Calculated properties

Compound & Case & Method & Remark & Largest C–Fe–Cl bond angle [°] \\
\hline
gaseous FeCl(CO)4⁻ & singlet, anion of: tetracarbonylchloroiron & ωB97X-D3(BJ) & - & 180 \\
gaseous FeCl(CO)4⁺ & singlet, cation of: tetracarbonylchloroiron & ωB97X-D3(BJ) & a ground state's spin is unsure & 161 \\